Simulation summary

1. a-InGaZnO (In:Ga:Zn = 1:2:1), O atom (bonded to 2 Ga and 1 Zn; 3.52 Å from the defect) at interstitial H (charge +1; as a hydroxyl; nearest metals Ga at 2.3 Å, Ga at 2.4 Å, In at 2.8 Å, Ga at 2.9 Å and In at 3.0 Å): r2SCAN (remark: such values missed their lab check; a learned potential made the glass; includes a lasting rearrangement of the glass) electric quadrupole coupling constant C_Q of the O-17 nucleus 5.70 MHz, quadrupolar asymmetry parameter η$_Q$ 0.48
2. Si(110) covered with hydrogen except at the reacting site, band of the bend of SiH bonded to three Si (4 modes per cell) at the reacting site after the step SiH3CH3(g) → SiH3* + CH3* (at two bonded surface atoms (bare Si and bare Si)), lateral cell size 1.3 nm²: r2SCAN+rVV10 (remark: the product may have lower forms) ν̃_harm of the band's lowest-wavenumber component 608 cm-1, maximum harmonic wavenumber among the band's modes 647 cm-1
3. a single Ni adatom on Rh(111) under 3% of biaxial tension: r2SCAN+rVV10 (remark: not checked against measurements; the slab's magnetism may be an artefact) E$_a$ for hopping along the fast-diffusion direction 0.256 eV
4. initially bare Mo(100), then modified (added F: 2.5 per nm²), recoil ejection of Mo from the surface, kick along the outward normal to the Mo atom, which has 9 Mo-Mo and 1 Mo-F bonds to the surface and lies 1.70 Å below the highest atom, 0.79 nm² cell at 0 K, one trajectory after a recoil of 7.291 eV: r2SCAN molecular dynamics ΔE$_{pot}$ at 15.09 fs 1.51 eV, ΔE$_{pot}$ at 32.52 fs 2.47 eV, ΔE$_{pot}$ at 51.47 fs 3.71 eV, ΔE$_{pot}$ at 71.09 fs 4.36 eV, ΔE$_{pot}$ at 100.51 fs 5.18 eV, ΔE$_{pot}$ at 133.2 fs 5.80 eV
5. gaseous AlMe(NH2), name: amido(methyl)aluminium: G0W0@ωB97X-D3(BJ)//ωB97X-D3(BJ) (remark: not checked against measurements) electron binding energy of occupied level 7, numbered downward from the highest with degenerate levels taken together 14.8 eV, electron binding energy of occupied level 8, numbered downward from the highest with degenerate levels taken together 16.3 eV, electron binding energy of occupied level 9, numbered downward from the highest with degenerate levels taken together 22.0 eV, electron binding energy of occupied level 10, numbered downward from the highest with degenerate levels taken together 26.0 eV
6. Cu (Fm-3m), cleavage fracture on a (100) plane decorated with Ni_Cu substitutional defects, nickel sheet concentration 3.92/nm², equivalent to 1 in every 4 primitive planar cells, neutral supercell, split at an interlayer distance of 1.79 Å: PBEsol on rescaled r2SCAN geometries (remark: the same calculation in r2SCAN missed its lab check) change in relaxed cleavage energy per nickel atom (energy of segregation from the crystal to the cleaved surface, negative means embrittlement) 0.38 eV, relative change in relaxed W$_{sep}$ vs. the pure crystal 6.6 %
7. monoclinic ZrO$_2$, (Mg$_{\mathrm{Zr}}$ + Ta$_{\mathrm{Zr}}$) complex, charge -2, spin 1/2, about C1 symmetry, nucleus: Mg with 6 O at 2.04 to 2.28 Å, part of the defect, 3.17 Å from the atom with the most spin: PBEsol on HSE06 geometries ²⁵Mg NQCC 3.48 MHz, local spin population from Voronoi analysis 0.001 electrons
8. CoCp(CO)2 adsorbed on Si0.5Ge0.5(100), with OH on each dimer's Si and H on its Ge, on alternate sides of the row, coverage 0.82 per nm², intact: r2SCAN+rVV10 (remark: one random arrangement of the alloy) smallest H-acceptor separation among surface-donated O-H···O hydrogen bonds 2.05 Å, maximum adsorption-induced Co–C bond length change 0.030 Å, largest C-C bond length change upon adsorption -0.021 Å
9. m-HfO$_2$, (S$_{\mathrm{O}}$ + Zr$_{\mathrm{Hf}}$) complex, charge -1, spin 1/2, on the O site with 3 Hf at a mean 2.08 Å, about C1 symmetry, nucleus: Hf with 7 O at 2.05 to 2.26 Å, 5.6 Å from the atom with the most spin: r2SCAN on HSE06 geometries local spin population from Voronoi analysis 0.004 electrons
10. alpha-Al$_2$O$_3$, (F$_{\mathrm{O}}$ + V$_{\mathrm{O}}$) complex, total magnetic moment 0 μB for q = -1 and 1 μB for q = -2: DD-r2SCAN (remark: the same atoms are lower as another defect) configuration-coordinate difference ΔQ between the q = -1 and q = -2 equilibrium geometries 1.99 amu^½ Å, maximum atomic displacement between charge states -1 and -2 0.23 Å
11. (110) MgF$_2$ surface, ligand transfer F* + SiCl3(CH3) → Cl* + SiFCl2(CH3), which hands Cl to a top Mg atom (originally bonded to 5 F), lateral cell area of 1.58 nm²: ωB97M-V//r2SCAN+rVV10 (remark: not checked against measurements; the ligand ends on another atom) energy change from the most tightly bound state found to the separated products 1.14 eV
12. β-Ga$_2$O$_3$ (C2/m), (Li$_{\mathrm{Ga}}$ + V$_{\mathrm{O}}$) complex, q = -1, S = 1/2, O site (3 Ga neighbors, d$_{avg}$ = 1.91 Å) and Ga site (6 O neighbors, d$_{avg}$ = 2.00 Å), point group ~C1: PBEsol on HSE06 geometries (remark: this charge is never the stable one) total spin-up minus spin-down population of the Ga atoms 0.57 electrons, total spin-up minus spin-down population of the Li atoms 0.03 electrons, total spin-up minus spin-down population of the O atoms 0.40 electrons
13. amorphous InGaO_x (In/Ga = 1/5), Ga atom (bonded to 4 O; 2.70 Å from the defect) at interstitial H (charge +1; as a hydroxyl; nearest metals Ga at 2.4 Å, In at 2.6 Å, Ga at 2.7 Å, Ga at 2.9 Å and Ga at 3.0 Å): r2SCAN (remark: not checked against measurements; a learned potential made the glass; without the cell's charged background, about 0.2 eV higher per unit of positive charge; with the core hole its sign may differ) initial-state chemical shift of the Ga 1s binding energy from its mean in the defect-free film -0.10 eV, initial-state Ga 1s core-level binding energy shift relative to the same atom in the defect-free structure 0.05 eV
14. SiO2 on Si(001) under 1.5% biaxial tension, Si vacancy (charge -1; spin moment 1 μB; 2.1 Å into the Si from the interface; nearest its centre are Si at 0.8 Å, Si at 2.1 Å and O at 2.2 Å) in a stack: PBEsol on HSE06 geometries (remark: atoms' shifts narrowly missed their lab check; one small model of the interface; atoms move off their sites) initial-state Si 2p BE with the defect minus that without it, for one atom 4.0 Å from the defect center -0.46 eV, initial-state Si 2p BE with the defect minus that without it, for one atom 4.1 Å from the defect center -0.41 eV, defect-induced initial-state Si 2p binding-energy shift for one atom 4.2 Å from the defect center (lower-valued of 2 site types at that distance) -0.41 eV, change in Si 2p binding energy on introducing the defect (initial-state model, single atom, higher in value of 2 kinds of site 4.2 Å from the defect centre) -0.26 eV
15. α-quartz SiO$_2$(10-10) with 7.6 vicinal silanols per nm², band of the Si-O stretch of OH bonded to Hf and Si (2 modes per cell) at the reacting site after the step O-H* + HfCl4 → O-HfCl3* + HCl, lateral cell size 1.3 nm²: r2SCAN+rVV10 (remark: not checked against measurements; the product may have lower forms) IR intensity per cell with the field normal to the surface 46 km/mol
16. Mo$_3$Si (Pm-3n), vacancy-mediated migration of W, Mo-substitutional, in a pair with V_Mo, rich limits at Δμ$_i$ = 0 or zero vacancy formation energy, whichever is reached first, without other compounds: RPBE on r2SCAN geometries (remark: the same calculation in r2SCAN missed its lab check; an upper bound; diffusion in real samples may be far faster) E$_a$ for diffusion, equilibrium c$_v$, Mo-rich 5.00 eV, E$_a$ for diffusion, equilibrium c$_v$, Si-rich 4.59 eV
17. aqueous-phase complexation reaction Zr(OH)$_4$(H$_2$O)$_2$ + C$_4$H$_6$O$_5$ ⇌ Zr(C$_4$H$_4$O$_5$)(OH)$_2$(H$_2$O)$_2$ + 2 H$_2$O, ligand, in any protonation state: L-malate: PBE0-D3(BJ)/SMD//B3LYP-D4 with 12 explicit outer waters (remark: not checked against measurements, and ωB97M-V/SMD's mean absolute error on binding constants is 2.5 log units) decadic logarithm of K$_{eq}$ at 25 °C 8.3
18. Zr(C$_2$H$_5$)I$_3$* + H* → ZrI$_3$* + C$_2$H$_6$* on Al-terminated D0₂₃-ZrAl$_3$(110): RPBE//rev-vdW-DF2 (remark: this method puts whole depositions too far uphill) ΔE$_r$ (each adsorbed species calculated separately) -0.47 eV
19. the gas-phase dissociative electron attachment e⁻ + NbCl5(SMe2) → NbCl5⁻ + Me2S: r2SCAN-D4//ωB97X-D3(BJ) (remark: not checked against measurements) thermochemical onset at 0 K -2.13 eV
20. SiC (P6$_3$mc), Si-site Mg at the Si-core 90° partial (Shockley type, basal plane), 4H polytype, Burgers vector 1/3⟨1-100⟩, line along ⟨11-20⟩, glide plane (0001), core structure: glide set, with the single-period reconstruction, one defect per 12.3 Å of line: HSE06 on r2SCAN geometries (remark: not checked against measurements) most stable charge state at the dislocation core with the Fermi level at mid-gap 0.00 e, ground-state charge of the defect in bulk material away from the dislocation, E$_F$ at the middle of the band gap -2 e, Fermi level above the bulk VBM at which the defect at the core changes between charge states +1 and 0 0.89 eV, Fermi level above the bulk VBM at which the defect at the core changes between charge states 0 and -1 1.93 eV, Fermi level above the bulk VBM at which the defect at the core changes between charge states -1 and -2 1.99 eV, +1/0 charge-state transition energy in the bulk crystal, away from the dislocation, referenced to the bulk valence band edge 0.32 eV
21. the reaction Ru(Me-amd)2(CO)2* → Ru(Me-amd)2(CO)* + CO* on Ru(0001) precovered with 5.0 O per nm², 1.59 nm² cell, Me-amd: N,N'-dimethylacetamidinate: harmonic transition-state theory on r2SCAN+rVV10//rev-vdW-DF2 (remark: the same calculation in rev-vdW-DF2 missed its lab check on clean surfaces' barriers; may be too fast, as any rise to the separated fragments isn't counted) log10 k$_f$(200 °C) in s⁻¹ 8.0, log10 k$_f$(300 °C) in s⁻¹ 8.9, log10 k$_f$(400 °C) in s⁻¹ 9.6, log10(reaction probability per collision from the gas) at 300 °C, site blocking by the layer ignored 0.0
22. Si–O scission in Si(OH)$_2$F-OH by H$_2$PO$_4$⁻(aq), explicit solvation by 3 further H2O, 1 mol dm⁻³ etchant, by an associative mechanism: LC-ωPBE-D3(BJ)/SMD//B3LYP-D4 (remark: this method missed its lab check; the change with temperature is unreliable) log10(k$_{Eyring}$/s⁻¹) per bond at 80 °C with 1 mol/L etchant 7.4, log10(k$_{Eyring}$/s⁻¹) per bond at 160 °C with 1 mol/L etchant 6.6
23. ordered Hf$_{0.5}$Zr$_{0.5}$O$_2$ (Pc), (Al$_{\mathrm{Hf}}$ + Ti$_{\mathrm{Hf}}$) complex, polar orthorhombic phase, Hf and Zr in alternate (001) planes, charge 0, spin 1/2, about C1 symmetry, nucleus: O with 1 Ti at 1.84 Å, 1 Zr at 2.26 Å and 1 Hf at 2.37 Å, 2.77 Å from the atom with the most spin: r2SCAN on HSE06 geometries (remark: a lower, rearranged state exists; in a test radical the isotropic part was over 25% off the all-electron value) ¹⁷O Fermi contact term -9.06 MHz, ¹⁷O anisotropic HFCC A$_{aniso}$ (A∥ = A$_{iso}$ + 2A_aniso) -6.73 MHz
24. BN (F-43m), Ni on B's site, net spin 3 μB at charge 0 and 2 μB at charge -1: HSE06 configuration-coordinate difference ΔQ between the q = 0 and q = -1 equilibrium geometries 0.70 amu^½ Å, maximum atomic displacement between charge states 0 and -1 0.09 Å
25. Ge(111), with one H on each top Ge atom, after adsorbing 21.7 O per nm², reaction 1/2 O2(g) → O(surface), 1.25 nm² cell: rev-vdW-DF2//r2SCAN+rVV10 (remark: r2SCAN+rVV10 missed its lab check on metals; a rebuilt layer, which a real surface needn't reach) mean energy of reaction for building up this coverage from zero -2.51 eV, ΔE$_r$ averaged over the coverage interval starting at 14.4 nm⁻² and ending at this coverage -2.63 eV
26. a-Ta$_2$O$_5$ functionalized with OH at 4.7 groups/nm², Cl atom (in ClH2Si; bonded to Si; accepting an H bond from O) of reacted SiH2Cl2 (split into ClH2Si (on O) and Cl (on Ta)), adsorbed at a surface density of 0.79 × 10¹⁴ per cm²: PBEsol ΔSCF on r2SCAN+rVV10 geometries (remark: its lab check passed, but had no case like this; one small patch, and a learned potential made the glass; the surface is metastable, as it has a lower form; other products may be lower) Cl 2p3/2 core ionization energy (relative to the vacuum level of the surface with no adsorbate, calibrated using one experimental peak) 204.70 eV
27. amorphous SiOₓ with x = 1.75 (modelled as Si40O70), one NH3 molecule, at one cell's bottleneck, in a ring of 7 Si and 6 O atoms, centred 2.39 Å from the nearest atom of the undisturbed glass, closest contact H to O 2.02 Å, at the transition state: r2SCAN+rVV10 (remark: the glass is a bond-switching model) net charge of the molecule from Bader analysis 0.01 e, longest intramolecular bond length 1.021 Å, maximum displacement magnitude among the glass matrix atoms 0.32 Å, strain energy stored in the glass 0.37 eV
28. InAs, Ni$_{\mathrm{In}}$, RTA at 300 K, 1×10^20 uncharged defects per cm³, each with 3 unpaired electrons: r2SCAN + T-matrix and Boltzmann transport (remark: this method missed its lab check; leaves out scattering by the defect's spin or reorientation; the change in the bonds probably reaches beyond the atoms calculated; the host's gap nearly or wholly closes in this functional) phonon frequency at 50% thermal conductivity accumulation 0.98 THz, MFP below which phonons contribute 50% of the lattice thermal conductivity 400 nm
29. TiN(111), with a full layer of NH in the places of the next N, surface N atom (bonded to H and 3 Ti, and to Mg of the adsorbate; 0.1 Å above the adsorbate-free surface's top heavy atom; one of 2 alike) beside the adsorbed product of the step N-H* + MgCp2 → N-Mg(C5H5)* + CpH, coverage 1.08 per nm²: RPBE ΔSCF on r2SCAN+rVV10 geometries (remark: its lab check passed, but had no case like this; an idealized termination; the product may have lower forms) binding energy of the N 1s photoemission line (zero at the Fermi level, calibrated using one measured line) 396.83 eV, N 1s relative binding energy (substrate line set to zero) -0.39 eV
30. vacant O site in amorphous Ga–Zn oxide (Ga:Zn = 1:1), site-averaged value: HISS + transition-state theory with r2SCAN prefactors (remark: a learned potential made the glass; not checked against measurements) order of magnitude (log10) of the per-second rate of the vacancy's lowest-barrier move at 100 °C, charge state +2 1.4
31. aqueous conversion of [Zr(C6H4NO2)(OH)(H2O)5]²⁺ (dodecahedral, singlet, ligand bound by 1 carboxyl O and 1 ring N) to [Zr(C6H5NO2)(OH)2(H2O)4]²⁺ (capped octahedral, singlet, ligand bound by 1 carboxyl O, protonated at ring N), balanced by liquid water; ligand, in any protonation state: picolinate: ωB97M-V/SMD//B3LYP-D4 with no outer waters (remark: not checked against measurements) standard Gibbs free energy change at 25 °C 17.7 kJ/mol
32. TiN(001)/m-ZrO$_2$(010)/TiN(001) stack with 5.5 extra O atoms per nm², O atom (bonded to 2 Zr at 1.91 to 2.05 Å with an angle of 139°; 1.6 Å from the defect's centre; 2.6 Å into the monoclinic ZrO2(010) from the electrode's outer plane) at an O vacancy (4.2 Å into the monoclinic ZrO2(010) from the electrode's outer plane) in a stack: PBEsol ΔSCF on r2SCAN geometries (remark: atoms' shifts narrowly missed their lab check; one small model of the interface; the shift's zero is unsure by a few tenths of an eV) O 1s core-level shift relative to the mean binding energy 3 to 5.5 Å from the metal in defect-free monoclinic ZrO$_2$(010) 0.02 eV, initial-state contribution to the O 1s core-level shift relative to the average line 3 to 5.5 Å from the metal in defect-free monoclinic ZrO$_2$(010) 0.17 eV, final-state contribution to the O 1s core-level shift relative to the average line 3 to 5.5 Å from the metal in defect-free monoclinic ZrO$_2$(010) -0.15 eV